HSE06 run on La2W2O9 (P-1), Se substituting for W (5-fold site), 1 in 4 finished: ΔE_sub = 6.14 eV
r2SCAN+D3(BJ)-ATM run on Ag2CdZn3Ga2S8 (P1), Te substitutional on S (site 2 of 8), 1 in 16 finished: ΔE_sub = 1.15 eV
WC run on BaZn2 (Imma), La substitutional on Ba, 1 in 8 (remark: doubtful: it includes the strain energy of another functional's geometry) finished: ΔE_sub = -0.84 eV
TM run on palladium diselenide (Pbca), Ru substitutional on Pd, 1 in 8 (remark: doubtful: it includes the strain energy of another functional's geometry) finished: ΔE_sub = -0.50 eV
r²SCAN run on Y2Sc6O (Fm-3m), F substitutional on O, 1 in 4 (remark: doubtful) finished: ΔE_sub = 0.94 eV
PBEsol run on rock salt zirconium carbide (Fm-3m), F substitutional on C, 1 in 16 finished: ΔE_sub = -3.52 eV
PBEsol run on CaGeO3 perovskite (Pnma), Na substituting for Ca, 1 in 8 finished: ΔE_sub = 4.99 eV
HSE06 run on LaSc3Zn4 (P4/mmm), Ta substitutional on Sc (site 2 of 3), 1 in 12 (remark: doubtful: it includes the strain energy of another functional's geometry) finished: ΔE_sub = 2.08 eV
r²SCAN run on trirutile-type nickel tantalate, Ge substitutional on Ni, 1 in 4 finished: ΔE_sub = 1.50 eV
PBEsol run on BaLaTe2 (R3m), Ca substituting for Ba, 1 in 7 finished: ΔE_sub = 0.61 eV
r2SCAN+rVV10 run on Al2SSe2 (I4_1md), Te substitutional on S, 1 in 6 finished: ΔE_sub = 1.04 eV
PBEsol run on lautite (CuAsS), Fe substitutional on Cu, 1 in 8 finished: ΔE_sub = 0.51 eV
PBEsol run on SrAg6F8 (R-3), Cl substitutional on F (7-fold site), 1 in 24 finished: ΔE_sub = 0.93 eV
BEEF-vdW run on HfAgGe2 (P4/nmm), Sn substitutional on Ge (next to 4 Ge and 4 Hf), 1 in 16 (remark: doubtful: it includes the strain energy of another functional's geometry) finished: ΔE_sub = 0.35 eV
PBEsol+D3 run on Mg3HgZn2S6 (Cm), In substitutional on Mg (site 2 of 3), 1 in 9 (remark: doubtful: it includes the strain energy of another functional's geometry) finished: ΔE_sub = 2.71 eV
r²SCAN run on chalcopyrite-type CuPN2, Sc substitutional on Cu, 1 in 8 finished: ΔE_sub = 0.38 eV
AM05 run on Ni2AuZn (P4/mmm), Hg substitutional on Zn, 1 in 8 (remark: doubtful: it includes the strain energy of another functional's geometry) finished: ΔE_sub = 0.75 eV
SevenNet-0 (machine-learned potential) run on CeZnPO (R-3m), S substitutional on O, 1 in 8 finished: ΔE_sub = 3.60 eV
PET-OMAD-S+D3(BJ) (machine-learned potential) run on InGa2As3 (C222_1), Mg substitutional on In, 1 in 4 finished: ΔE_sub = -0.10 eV
vdW-DF-cx run on Fr3Cu3As2 (R-3m), Te substituting for As, 1 in 8 (remark: doubtful: it includes the strain energy of another functional's geometry) finished: ΔE_sub = 0.15 eV
r²SCAN run on NaO4I (C2/c), Ca substitutional on Na, 1 in 4 finished: ΔE_sub = -3.01 eV
HSE06 run on Ni3Sn2 (C2/m), As substitutional on Sn (6-fold site), 1 in 12 finished: ΔE_sub = 0.09 eV
vdW-DF-C09 run on AlB2P3 (P3m1), Si substitutional on P (site 4 of 6), 1 in 18 (remark: doubtful: it includes the strain energy of another functional's geometry) finished: ΔE_sub = 1.68 eV
PET-OMat-S (machine-learned potential) run on Hf2IrNi3Si4 (P-4m2), Co substitutional on Ni (8-fold site), 1 in 12 finished: ΔE_sub = -0.10 eV
vdW-DF-cx run on Zn3SbI3 (Pm), As substituting for Sb, 1 in 4 (remark: doubtful: it includes the strain energy of another functional's geometry) finished: ΔE_sub = -0.63 eV
r²SCAN run on In2Ga2AsSb3 (Pm), Te substitutional on Sb (site 3 of 3), 1 in 12 finished: ΔE_sub = 0.08 eV
HSE06 run on NaBeAs (P63/mmc), Pb substituting for Na, 1 in 8 (remark: doubtful) finished: ΔE_sub = 2.11 eV
r²SCAN run on Ag5Cu (P-3m1), Li substituting for Cu, 1 in 4 finished: ΔE_sub = -0.70 eV
vdW-DF-C09 run on FeAl6 (Cmcm), Zr substitutional on Al (site 2 of 3), 1 in 24 (remark: doubtful: it includes the strain energy of another functional's geometry) finished: ΔE_sub = -0.43 eV
PBEsol run on NaLa2RuO6 (P2_1/c), Ca substitutional on Na, 1 in 4 (remark: not the ground state) finished: ΔE_sub = -2.69 eV
PET-OMat-S (machine-learned potential) run on PtTeSe4 (C2/m), Sb substitutional on Se (2-fold site), 1 in 24 (remark: doubtful: it includes the strain energy of another functional's geometry) finished: ΔE_sub = -0.15 eV
PBEsol run on ZrTi2H4 (Fd-3m), Sn substituting for Ti, 1 in 16 finished: ΔE_sub = -0.78 eV